Calculated properties

With r2SCAN0+SOC, we obtain for Sn₄STe₃ in #166 (uniaxial strain ∥ [112̄0]: +2%, transverse dimensions constant) (remark: doubtful: the cells may be in different spin or electronic states, so their differences needn't come from the stated change) a computed smallest direct gap of 0.529 eV, an energy relative to the unstrained cell of 3.267 meV/atom and a uniaxial stress, positive in tension of 1.817 GPa.
With HSE06, we obtain for TiNiSi₄ in #166 (remark: doubtful: it includes the strain energy of another functional's geometry) an energy of formation of -0.35 eV per atom.